Simulation summary

When an intermediate of the gas-phase oxidative addition RhCp + PH3 → RhH(PH2)Cp (total spin 1, having the pre-existing bonds as well as the new ones) is calculated with ωB97X-D3(BJ), the P-H bond length (bond that breaks during the reaction) is 1.62 Å, the Mayer bond index of the P-H bond that the reaction cleaves is 0.60, the d(Rh–P) for the bond formed by the reaction is 2.27 Å, the Mayer bond order for the rhodium–phosphorus bond established in the course of the reaction is 0.79, the d(Rh–H) for the bond formed by the reaction is 1.70 Å and the Mayer bond order for the rhodium–hydrogen bond established in the course of the reaction is 0.39.